Calculated properties

Formula & Case & Theory & Remark & Effective correlation energy U (charge 0) [eV] \\
\hline
near-interfacial O_i defect in an a-HfO$_{2}$/a-InGa$_{3}$Zn$_{2}$O$_{8}$ stack & 0.3 Å into the amorphous InGa3Zn2O8 from interface 1, bonded to 1 O + 2 Zn at charge +1, bonded to 2 Hf + 2 Zn at charge -2 & r²SCAN & one site in one model; includes a wider rearrangement of the stack; not converged with the cell's size; the same calculation in HSE06 missed its lab check & 0.61 \\